DFT results

## ZnIn2SnP4 (I-42m)
r2SCAN+rVV10 results
remark: without LO-TO splitting
highest-frequency Γ mode without LO–TO splitting: 359 cm^-1

## Ca5Ge3O11 (P-1)
r2SCANh results
remark: without LO-TO splitting
highest-frequency Γ mode without LO–TO splitting: 837 cm^-1

## AgGa(SeO4)2 (C2/m)
hybrid DFT (HSE06) results
remark: without LO-TO splitting
highest-frequency Γ mode without LO–TO splitting: 988 cm^-1

## takedaite (calcium orthoborate)
r2SCAN0 results
remark: without LO-TO splitting
highest-frequency Γ mode without LO–TO splitting: 1319 cm^-1

## Pb3Tb14Se24 (C2)
r2SCAN+rVV10 results
remark: without LO-TO splitting
highest-frequency Γ mode without LO–TO splitting: 204 cm^-1

## GaTiF6 (P-1)
r2SCAN+U results
remark: without LO-TO splitting
highest-frequency Γ mode without LO–TO splitting: 648 cm^-1

## Ca3Ge9B36C (R3m)
DFT (r2SCAN) results
remark: without LO-TO splitting
highest-frequency Γ mode without LO–TO splitting: 1039 cm^-1

## Cd2O(OH)2 (P-3m1)
r2SCAN+D4 results
remark: without LO-TO splitting
highest-frequency Γ mode without LO–TO splitting: 3802 cm^-1

## Sr3Al3N5 (P-1)
DFT (r2SCAN) results
remark: without LO-TO splitting
highest-frequency Γ mode without LO–TO splitting: 794 cm^-1

## pyrochlore lutetium titanate
hybrid DFT (HSE06) results
remark: without LO-TO splitting
highest-frequency Γ mode without LO–TO splitting: 815 cm^-1

## Y9AlGe3S21 (R3)
DFT (r2SCAN) results
remark: without LO-TO splitting
highest-frequency Γ mode without LO–TO splitting: 425 cm^-1

## monoclinic Li2ZrO3 (C2/c)
PBE0 results
remark: without LO-TO splitting
highest-frequency Γ mode without LO–TO splitting: 749 cm^-1